DFT results

At the HSE06 hybrid DFT level, the (112̄0) surface plane of hexagonal barium zinc silicide BaZnSi (P6₃/mmc) (film thickness 4.3 Å) shows a calculated min. direct gap of 0.952 eV.
According to HSEsol, the (100) surface plane of orthorhombic thallium(III) fluoride (Pnma) (film thickness 8.8 Å) has a calculated min. direct gap of 2.767 eV.
At the HISS level, the (100) surface plane of orthorhombic lithium thioindate (film thickness 6.9 Å) shows a calculated min. direct gap of 3.365 eV. When bulk LiInS2 (Pna21) is measured, the band gap is 3.6 eV.
At the HSE06 hybrid DFT level, the (100) surface plane of orthorhombic Cd₄HgSeTe₄ (Imm2) (film thickness 6.8 Å) shows a calculated min. direct gap of 2.038 eV.
According to HSE06 hybrid DFT, the (100) surface plane of tetragonal Zn₄O₃S (I4̄2m) (film thickness 9.6 Å) has a calculated min. direct gap of 1.189 eV.
At the rev-vdW-DF2 level, the (010) surface plane of monoclinic cesium palladium bromide CsPdBr₃ (C2/m) (film thickness 16.1 Å) shows a calculated min. direct gap of 1.284 eV.
At the HSEsol+SOC level, rhombohedral hafnium titanium sulfide Hf₃TiS₈ (R3̄m) shows a calculated min. direct gap of 1.241 eV.
According to DFT (PBEsol), the (010) surface plane of orthorhombic rubidium palladium oxide Rb₂PdO₂ (Cmc2₁) (film thickness 5.6 Å) has a calculated min. direct gap of 0.687 eV.
According to HSE06 hybrid DFT, the (0001) surface plane of hexagonal beryllium oxide (P6₃/m) (film thickness 6.9 Å) has a calculated min. direct gap of 7.513 eV. In the lab, bulk BeO (P63mc) shows a band gap of 10.6 eV.
According to DFT (PBEsol), the (010) surface plane of orthorhombic indium aluminum sulfide InAlS₂ (Ima2) (film thickness 9.0 Å) has a calculated min. direct gap of 2.381 eV.
According to HSE06 hybrid DFT, the (112̄0) surface plane of rhombohedral InAl₃P₃Sb (R3m) (film thickness 10.1 Å) has a calculated min. direct gap of 1.507 eV.
At the DFT-LDA level, triclinic magnesium titanate (P1̄) shows a calculated min. direct gap of 3.527 eV. As measured, MgTiO3 (R-3) has a band gap of 3.7 eV (298 K).